DFT results

We ran DFT (r2SCAN) on YRhF6 in No. 148 and found that its VRH shear modulus G is 19.78 GPa, its aggregate Young's modulus Y (VRH) is 42.99 GPa, its C11 is 35.21 GPa, its C12 is -7.77 GPa and its C13 is 19.30 GPa.